Simulation summary

Q: What does hybrid DFT (HSE06) give for Zn2Ge3O8 [C2/m]?
A: The calculated smallest direct gap is 4.277 eV.

Task: estimate the DFT (r2SCAN) result for a neutral vacancy on the rubidium sublattice (site 2 of 2) in KRb4I5 [Immm] (30-atom supercell).
Answer: average displacement of first-nearest-neighbor atoms away from the defect site 0.107 Å and greatest distance moved by any host atom 0.155 Å

Task: estimate the hybrid DFT (HSE06) result for a neutral F vacancy (site 1 of 3) in Sc2InF7 [Cmmm] (30-atom cell).
Answer: average displacement of first-nearest-neighbor atoms away from the defect site 0.128 Å and greatest distance moved by any host atom 0.230 Å

Task: estimate the HSE06+D3(BJ) result for a sheet of Ta2Mo3S10 [Cm] (1 layer).
Answer: work function φ 6.1 eV

Task: estimate the r2SCAN+D4 result for HgZnSe2 [Pna21].
Answer: formation enthalpy -0.5 eV per atom

Task: estimate the DFT (r2SCAN) result for Ni2InSn3 [P42/mcm].
Answer: formation enthalpy -0.2 eV per atom

Task: estimate the DFT (PBEsol) result for Zn3LiRu2Zr6 [I4mm].
Answer: formation enthalpy -0.3 eV per atom

Task: estimate the MACE-MPA-0 (machine-learned potential) result for a neutral Sn vacancy (next to 3 Si and 1 Sn) in SiSn [P2/m] (24-atom cell, Sn-rich).
Answer: formation energy 0.5 eV